DFT results

crystal & symmetry & theory & result \\
\hline
orthorhombic Al2AgLaSi & No. 44 & r2SCAN & principal component of the electric field gradient at the silicon site 1.09 ×10²¹ V/m²; Si quadrupolar asymmetry parameter ηQ 0.54 \\
tetragonal AuNb3 & No. 123 & r2SCAN & density of states at the Fermi level with spin-orbit coupling 0.82 per eV per atom \\
hexagonal Zn2Pd3Ca & No. 191 & r2SCAN & Pd quadrupolar coupling constant CQ (absolute value) 179 MHz; highest ν_NQR(Pd) 52.3 MHz; principal component of the electric field gradient at the zinc site -7.18 ×10²¹ V/m²; Zn quadrupolar asymmetry parameter ηQ 0.00; Zn quadrupolar coupling constant CQ (absolute value) 21.2 MHz; highest ν_NQR(Zn) 6.35 MHz \\
Rb2TlFeCl6 & R-3m & r²SCAN+U+rVV10 shifted to the HSE06 gap & calculated absorption threshold measured from the band-gap energy 0.01 eV; direct-transition absorption onset at α = 10 × 10⁴ cm⁻¹ 2.45 eV; direct optical absorption coefficient α at λ = 589 nm 0.00 per μm; ideal solar cell efficiency for a 0.5 μm thick absorber with direct absorption only 16.4 % \\
monoclinic C18H20O8P2Pb & No. 5 & r²SCAN+rVV10 & elastic constant C46 1.9 GPa \\
tetragonal Np2O2Te & No. 139 & r2SCAN & enthalpy of formation -2.94 eV/atom \\
trigonal AlAgSrF6 & No. 163 & r²SCAN shifted to the HSE06 gap & direct-transition absorption onset at α = 1 × 10⁴ cm⁻¹ 6.39 eV; calculated absorption threshold measured from the band-gap energy 1.27 eV; direct-transition absorption onset at α = 10 × 10⁴ cm⁻¹ 8.48 eV; direct optical absorption coefficient α at λ = 589 nm 0.00 per μm; ideal solar cell efficiency for a 0.5 μm thick absorber with direct absorption only 0.0 % \\
hexagonal Sn2InPt2 & No. 194 & r2SCAN & bare plasma frequency ωpl 5.71 eV; RMS Fermi velocity 8.94 ×10⁵ m/s; ρ·λ 14.1 ×10⁻¹⁶ Ω m²; smallest principal plasma frequency 4.24 eV; largest principal plasma frequency 6.32 eV; best-axis ρλ 11.6 ×10⁻¹⁶ Ω m² \\